Mg2CdZn2Te5 [I-4m2] by hybrid DFT (HSE06) -> calculated band gap 2.33 eV
LaCu2O4 [C2/c, #15] by r2SCAN+DMFT at 600 K -> magnetic ions' share of the states at the poorer edge of the gap by DMFT, taken as 0 if there is no gap or a wide band sets it 11 %